First-principles data

[PET-OMat-S+D3(BJ) (machine-learned potential)] orthorhombic Ca3GeS (Imma), -4.5% uniaxial strain along [010]: elastic strain energy = 8.666 meV atom⁻¹, σ_uniaxial (tensile > 0) = -2.357 GPa
[GFN1-xTB (tight binding)] orthorhombic Ti4CN3 (Cmmm), +1% biaxial strain in the (100) plane: elastic strain energy = 2.782 meV atom⁻¹, average in-plane stress (tensile positive) = 4.155 GPa
[MACE-MPA-0 (machine-learned potential)] monoclinic Pb2MnS3 (C2/m), +0.8% biaxial strain in the (100) plane: elastic strain energy = 0.608 meV atom⁻¹, average in-plane stress (tensile positive) = 0.525 GPa
[DFT (PBEsol)] monoclinic In2AlGaO6 (Cm), -0.75% biaxial strain in the (001) plane: elastic strain energy = 1.425 meV atom⁻¹, average in-plane stress (tensile positive) = -2.218 GPa
[MEAM (force field)] orthorhombic Fe2CoNi (Pmma), +3% biaxial strain in the (010) plane: elastic strain energy = 13.79 meV atom⁻¹, average in-plane stress (tensile positive) = 4.296 GPa
[DFT-LDA] galena (PbS), -0.75% uniaxial strain along [001]: elastic strain energy = 0.778 meV atom⁻¹, σ_uniaxial (tensile > 0) = -1.235 GPa
[MACE-MPA-0 (machine-learned potential)] orthorhombic WVO4 (Cmmm), -1.2% uniaxial strain along [100] (remark: doubtful: it relaxed to a cell whose proportions differ from the given one's by over 8%): elastic strain energy = 1.808 meV atom⁻¹, σ_uniaxial (tensile > 0) = -4.179 GPa
[PET-OMAD-S (machine-learned potential)] WCSe, 2D form, +3% biaxial strain in its plane: elastic strain energy = 10.36 meV atom⁻¹, average in-plane stress σ_2D (+ tensile, − compressive) = 2.785 N/m
[GFN1-xTB (tight binding)] trigonal InGaP2 (P3m1), -0.8% biaxial strain in the (0001) plane: elastic strain energy = 1.407 meV atom⁻¹, average in-plane stress (tensile positive) = -1.174 GPa
[PET-OMat-S+D3(BJ) (machine-learned potential)] hexagonal AlBNP (P-6m2), +1.5% biaxial strain in the (0001) plane: elastic strain energy = 11.32 meV atom⁻¹, average in-plane stress (tensile positive) = 8.305 GPa
[DFT (PBEsol)] hexagonal Tl3ClBr2 (P-6m2), +1.12% shear strain between [0001] and [1-100]: elastic strain energy = 0.171 meV atom⁻¹, τ = 0.146 GPa
[DFT-LDA] hexagonal MoTe2, +2% biaxial strain in the (0001) plane: elastic strain energy = 9.838 meV atom⁻¹, average in-plane stress (tensile positive) = 3.098 GPa
[DFT (PBEsol)] orthorhombic WMo (Cmmm), -2% biaxial strain in the (001) plane: elastic strain energy = 19.53 meV atom⁻¹, average in-plane stress (tensile positive) = -10.79 GPa
[PET-OMat-S (machine-learned potential)] Pb2ZrTiO6 (I4/m), -1.6% biaxial strain in the (001) plane: elastic strain energy = 5.725 meV atom⁻¹, average in-plane stress (tensile positive) = -4.326 GPa
[DFT (PBE)] monoclinic InScAl2O6 (P2_1/c), +1% biaxial strain in the (001) plane: elastic strain energy = 1.643 meV atom⁻¹, average in-plane stress (tensile positive) = 2.320 GPa
[DFT (PBE)] ReO3-type WO3, +1% biaxial strain in the (001) plane, other dimensions held: elastic strain energy = 5.516 meV atom⁻¹, average in-plane stress (tensile positive) = 6.232 GPa
[PET-MAD-S 1.6 (machine-learned potential)] tetragonal LaAgTa2O7 (I-4m2), -1% uniaxial strain along [110]: elastic strain energy = 0.759 meV atom⁻¹, σ_uniaxial (tensile > 0) = -1.625 GPa
[MEAM (force field)] tetragonal CoCu2 (I4/mmm), +2% biaxial strain in the (110) plane: elastic strain energy = 5.376 meV atom⁻¹, average in-plane stress (tensile positive) = 3.507 GPa
[SevenNet-0+D3(BJ) (machine-learned potential)] rhombohedral ScInGa2O6 (R3), +1.5% biaxial strain in the (0001) plane: elastic strain energy = 5.155 meV atom⁻¹, average in-plane stress (tensile positive) = 4.931 GPa
[PET-MAD-S 1.6 (machine-learned potential)] tetragonal InGaAl2N4 (I-4), +1.2% uniaxial strain along [100]: elastic strain energy = 0.873 meV atom⁻¹, σ_uniaxial (tensile > 0) = 2.054 GPa
[rev-vdW-DF2] trigonal SnSSe (P3m1), -1.2% biaxial strain in the (0001) plane: elastic strain energy = 2.905 meV atom⁻¹, average in-plane stress (tensile positive) = -1.564 GPa
[DFT (PBEsol)] monoclinic YSc4InN6 (Cm), +2% biaxial strain in the (100) plane, other dimensions held: elastic strain energy = 12.59 meV atom⁻¹, average in-plane stress (tensile positive) = 8.212 GPa
[DFT (PBEsol)] monoclinic AgInW2O8 (P2/c), -0.8% biaxial strain in the (001) plane: elastic strain energy = 1.149 meV atom⁻¹, average in-plane stress (tensile positive) = -1.394 GPa
[DFT (PBE)] monoclinic HfNiGeSi (Pm), +2.4% biaxial strain in the (001) plane (remark: doubtful): elastic strain energy = 7.784 meV atom⁻¹